First-principles data

Compound	Space group	System	Functional	Result
hexagonal CuO	P6$_{3}$mc, hexagonal	-	r²SCAN	density of states N(E) averaged over approximately E$_{F}$ ± 0.2 eV 1.104 states/eV per atom; ⟨v$_{F}$⟩ 2.338 10⁵ m/s
trigonal AlGaInN$_{3}$	P3m1, trigonal	uniaxially strained by +3.6% along [11-20]	HSE06@PBE	calculated lowest direct band-gap energy E$_{dir}$ 1.782 eV
monoclinic Ga$_{3}$SSe$_{2}$	Cm, monoclinic	-	PET-OMat-S+D3(BJ) (machine-learned potential)	average volume per atom 23.6 Å³/atom
tetragonal ordered Ge$_{0.25}$Si$_{0.75}$O$_{2}$	P-4m2, tetragonal	under an applied pressure of 9 GPa	GGA-PBE	relative volume change -5.720 %